DFT results

Task: estimate the r2SCAN+rVV10//rev-vdW-DF2 result for NH_ads + O_ads -> OH_ads + N_ads on RuAl(110) (mixed Al/Ru-terminated) (remark: the same calculation in rev-vdW-DF2 missed its lab check; the slab's lower magnetic state isn't used).
Answer: activation barrier from the separately adsorbed reactants 1.60 eV

Task: estimate the rev-vdW-DF2 result for the reaction Mo(CH2CHCH2)Cp(CO)2* + O* → Mo(cyclo[CCHCHCHCH])(CH2CHCH2)(CO)2* + OH* on Mo(110) precovered with 9.1 O per nm² (supercell area of 1.75 nm²) (remark: this method missed its lab check on clean surfaces' barriers).
Answer: activation barrier from the separately adsorbed reactants 1.83 eV

Task: estimate the optB88-vdW//rev-vdW-DF2 result for the reaction Ir(MeCp)(cod)* + O* → Ir(cyclo[C(CH2)CHCHCHCH])(cod)* + OH* on Ir(211) precovered with 7.7 O per nm² (1.82 nm² cell, cod: 1,5-cyclooctadiene) (remark: the same calculation in rev-vdW-DF2 missed its lab check on clean surfaces' barriers; an adsorbed state may be short-lived).
Answer: activation barrier from the separately adsorbed reactants 1.18 eV

Q: What does optB88-vdW//rev-vdW-DF2 give for the reaction Rh(CH2CHCHCH2)(Cp)* + H* → Rh(CH2CHCHCH2)* + CpH* on Rh(111) precovered with 12.7 H per nm² (supercell area of 1.57 nm²) (remark: the same calculation in rev-vdW-DF2 missed its lab check on clean surfaces' barriers; an adsorbate's ring lies on the surface, and has nearly left its metal; an adsorbed state may be short-lived; the barrier may be too low, as DFT didn't follow the whole path)?
A: The activation barrier from the separately adsorbed reactants is 0.74 eV.

Task: estimate the r2SCAN+rVV10//rev-vdW-DF2 result for the reaction MoCl₄* + SiH₃* → MoCl₃* + SiH₃Cl* on the Si-terminated Mo₅Si₃(110) surface (remark: the same calculation in rev-vdW-DF2 missed its lab check; a bond is so stretched that an adsorbate may be little more than its pieces; the barrier may be far too high, as the path may not begin at the reactant's lowest pose; the path may not begin at the reactant's pose).
Answer: activation barrier from the separately adsorbed reactants 1.35 eV

Q: What does optB88-vdW//rev-vdW-DF2 give for the reaction Ti(N(CH3)2)2Cl2* + H* → Ti(N(CH3)2)2Cl* + HCl* on Si/Ti-terminated Ti5Si3(0001) (remark: the same calculation in rev-vdW-DF2 missed its lab check; the program warned about an electronic state; the path's real top is probably higher; probably too high; only an estimate, as no saddle converged)?
A: The activation barrier from the separately adsorbed reactants is 2.88 eV.

Q: What does optB88-vdW//rev-vdW-DF2 give for the reaction Pt(acac)2* + O* → Pt(acac)* + CH3C(O)2CHC(CH3)O* on Pt(111) (acac: acetylacetonate) (remark: the same calculation in rev-vdW-DF2 missed its lab check; the saddle is only one stage's, and another may be higher; DFT didn't follow the whole path)?
A: The activation barrier from the separately adsorbed reactants is 1.68 eV.

Task: estimate the RPBE//rev-vdW-DF2 result for the reaction TiCpCl3* + SiH3* → TiCpCl2* + SiH3Cl* on Si/Ti-terminated C54-TiSi2(131) (axes a < b < c) (remark: a much lower path may exist).
Answer: activation barrier from the separately adsorbed reactants 1.80 eV

Q: What does rev-vdW-DF2 give for the reaction Ru(CH2CHCHCH2)(PhEt)* + O* → Ru(PhEt)* + CH2CHCHCH2O* on Ru(10-15) precovered with 5.9 O per nm² (1.69 nm² cell, PhEt: ethylbenzene) (remark: this method missed its lab check on clean surfaces' barriers; the layer rearranges into a higher form than its reference, and a lower one may exist; the search may have missed a lower arrangement of the layer; only an estimate, as no saddle converged)?
A: The activation barrier from the separately adsorbed reactants is 0.45 eV.

Q: What does RPBE//rev-vdW-DF2 give for the reaction Ni(iPr-amd)2* + H* → Ni(iPr-amd)* + HiPr-amd* on Al-terminated Ni2Al3(10-11) (HiPr-amd: N,N'-diisopropylacetamidine, iPr-amd: N,N'-diisopropylacetamidinate) (remark: the barrier may be far too high, as the path may not begin at the reactant's lowest pose)?
A: The activation barrier from the separately adsorbed reactants is 1.63 eV.

Task: estimate the r2SCAN+rVV10//rev-vdW-DF2 result for the reaction Al(CH3CH(CH2)CH3)2* + Ni(tmeda)Cl2* → Al(CH3CH(CH2)CH3)2Cl* + Ni(tmeda)Cl* on Al/Ni-terminated NiAl(110) (tmeda: tetramethylethylenediamine) (remark: the same calculation in rev-vdW-DF2 missed its lab check; the path may rise further; only an estimate, as no saddle converged; further bonds break past the saddle).
Answer: activation barrier from the separately adsorbed reactants 0.31 eV

Q: What does RPBE//rev-vdW-DF2 give for the reaction ZrCpCl3* + H* → ZrCl3* + CpH* on Si-terminated ZrSi2(021) (axes c < a < b) (remark: the saddle is only one stage's, and another may be higher; DFT didn't follow the whole path)?
A: The activation barrier from the separately adsorbed reactants is 2.15 eV.

Q: What does optB88-vdW//rev-vdW-DF2 give for the reaction Al(CH3CH(CH2)CH3)3Cl* + ZrCp2Cl* → Zr(CH3CH(CH2)CH3)Cp2Cl* + Al(CH3CH(CH2)CH3)2Cl* on Al-terminated D023-ZrAl3(110) (remark: the same calculation in rev-vdW-DF2 missed its lab check; a much lower path may exist; only an estimate, as no saddle converged)?
A: The activation barrier from the separately adsorbed reactants is 1.67 eV.

Task: estimate the r2SCAN+rVV10//rev-vdW-DF2 result for the reaction Cu(Cp)* + O* → Cu(cyclo[CCHCHCHCH])* + OH* on Cu(111) (remark: the same calculation in rev-vdW-DF2 missed its lab check).
Answer: activation barrier from the separately adsorbed reactants 1.07 eV

Task: estimate the optB88-vdW//rev-vdW-DF2 result for the surface reaction AlH(CH₃)₂I* + Cu* → AlH(CH₃)I* + Cu(CH₃)* on θ-CuAl₂(101) with a mixed Al/Cu surface termination (remark: the same calculation in rev-vdW-DF2 missed its lab check; a bond is so stretched that an adsorbate may be little more than its pieces; the barrier may be far too high, as the path may not begin at the reactant's lowest pose; only an estimate, as no saddle converged; further bonds break past the saddle).
Answer: activation barrier from the separately adsorbed reactants 1.04 eV

Task: estimate the r2SCAN+rVV10//rev-vdW-DF2 result for the reaction Co(acac)2* + H* → Co(acac)* + Hacac* on Co/Si-terminated CoSi2(110) (Hacac: acetylacetone (enol), acac: acetylacetonate) (remark: the same calculation in rev-vdW-DF2 missed its lab check; a lower path, on which other bonds change too, may exist; only an estimate, as no saddle converged).
Answer: activation barrier from the separately adsorbed reactants 2.24 eV

Q: What does rev-vdW-DF2 give for the reaction Ni(EtCp)2* + H* → Ni(EtCp)* + EtCpH* on Ni(111) (EtCpH: 1-ethylcyclopentadiene) (remark: this method missed its lab check; the path may rise further; only an estimate, as no saddle converged)?
A: The activation barrier from the separately adsorbed reactants is 0.38 eV.

Task: estimate the optB88-vdW//rev-vdW-DF2 result for Al(CH₃CH(CH₂)CH₃)2* + Ti(CH₃)Cl₃* → Al(CH₃CH(CH₂)CH₃)2Cl* + Ti(CH₃)Cl₂* on the Al-terminated Al₃Ti(110) surface (remark: the same calculation in rev-vdW-DF2 missed its lab check; only an estimate, as no saddle converged).
Answer: activation barrier from the separately adsorbed reactants 0.50 eV

Q: What does r2SCAN+rVV10//rev-vdW-DF2 give for the reaction NiCp2* + H* → Ni(Cp)* + CpH* on Ni/Si-terminated NiSi(010) (axes b < a < c) (remark: the same calculation in rev-vdW-DF2 missed its lab check; the path may rise further; a much lower path may exist; only an estimate, as no saddle converged)?
A: The activation barrier from the separately adsorbed reactants is 1.60 eV.

Task: estimate the r2SCAN+rVV10//rev-vdW-DF2 result for the reaction Hf(N(CH3)2)CpN* + H* → HfCpN* + HN(CH3)2* on Hf/N-terminated HfN(100) (remark: the same calculation in rev-vdW-DF2 missed its lab check; the saddle is only one stage's, and another may be higher; DFT didn't follow the whole path).
Answer: activation barrier from the separately adsorbed reactants 2.35 eV

Q: What does r2SCAN+rVV10//rev-vdW-DF2 give for *Mo(NH₂)Br₃ + *H → *Mo(NH₂)Br₂ + *HBr over Mo/N-terminated β-phase Mo₂N(001) (remark: the same calculation in rev-vdW-DF2 missed its lab check; may include the slab's own magnetism; the path's real top is probably higher; only an estimate, as no saddle converged)?
A: The activation barrier from the separately adsorbed reactants is 2.80 eV.

Q: What does r2SCAN+rVV10//rev-vdW-DF2 give for MoI₄* + Si* → MoI₃* + SiI* on Si-terminated Mo₃Si(110) with a Si precoverage of 8.9 per nm² (supercell area of 1.35 nm²) (remark: the same calculation in rev-vdW-DF2 missed its lab check on clean surfaces' barriers)?
A: The activation barrier from the separately adsorbed reactants is 0.73 eV.

Task: estimate the r2SCAN+rVV10//rev-vdW-DF2 result for MeC(NMe)2* + H₂O* → MeC(NMe)(NHMe)* + OH* on Co(0001) (HMe-amd: N,N'-dimethylacetamidine, Me-amd: N,N'-dimethylacetamidinate) (remark: the same calculation in rev-vdW-DF2 missed its lab check).
Answer: activation barrier from the separately adsorbed reactants 0.36 eV

Q: What does optB88-vdW//rev-vdW-DF2 give for the reaction H2* + Cl* → HCl* + H* on Si-terminated PtSi(011) (axes b < a < c) precovered with 6.3 Cl per nm² (supercell area of 1.58 nm²) (remark: the same calculation in rev-vdW-DF2 missed its lab check on clean surfaces' barriers; the layer rearranges into a higher form than its reference, and a lower one may exist)?
A: The activation barrier from the separately adsorbed reactants is 0.90 eV.

Q: What does optB88-vdW//rev-vdW-DF2 give for SiH₄* + I* → SiH₃* + HI* on Si-terminated NbSi₂(101̄2) with an I precoverage of 5.2 per nm² (supercell area of 1.53 nm²) (remark: the same calculation in rev-vdW-DF2 missed its lab check on clean surfaces' barriers; the layer rearranges into a higher form than its reference, and a lower one may exist; the barrier may be too high, as the path starts above the reactants' lowest state)?
A: The activation barrier from the separately adsorbed reactants is 2.29 eV.

Q: What does optB88-vdW//rev-vdW-DF2 give for the surface step WCl₆* + H* → WCl₅* + HCl* on the (110) face of tungsten (remark: the same calculation in rev-vdW-DF2 missed its lab check; only an estimate, as no saddle converged; further bonds break past the saddle)?
A: The activation barrier from the separately adsorbed reactants is 0.52 eV.

Q: What does r2SCAN+rVV10//rev-vdW-DF2 give for the elementary reaction MoI₄(ads) + SiH₃(ads) → MoI₃(ads) + SiH₃I(ads) on Mo/Si-terminated tetr-MoSi₂(110) (remark: the same calculation in rev-vdW-DF2 missed its lab check; the top lies below the separated reactants or products)?
A: The activation barrier from the separately adsorbed reactants is 0.45 eV.

Task: estimate the optB88-vdW//rev-vdW-DF2 result for the reaction H2* + Cl* → HCl* + H* on Al-terminated γ-TiAl(110) precovered with 11.0 Cl per nm² (supercell area of 1.37 nm²) (remark: the same calculation in rev-vdW-DF2 missed its lab check on clean surfaces' barriers; the surface itself rearranges; the layer rearranges into a lower form than its reference; the layer has a lower arrangement that the search missed; the barrier may be too high, as the path starts above the reactants' lowest state; may include a further rebuilding of the surface; the layer is metastable).
Answer: activation barrier from the separately adsorbed reactants 3.16 eV

Task: estimate the rev-vdW-DF2 result for the reaction Al(C2H5)3* + CuI* → Al(C2H5)3I* + Cu* on Al/Cu-terminated η2-CuAl(001) (axes b < c < a) (remark: this method missed its lab check; only an estimate, as no saddle converged; the top lies below the separated reactants or products).
Answer: activation barrier from the separately adsorbed reactants 0.58 eV